compound, symmetry, method, result
Sn3AgCo3, "Cm, no. 8", PET-OMat-S (machine-learned potential), bulk modulus B 97 GPa
Pt3V2, "Immm, no. 71", DFT-r2SCAN, largest Pt–ligand distance in the first coordination shell 2.798 angstrom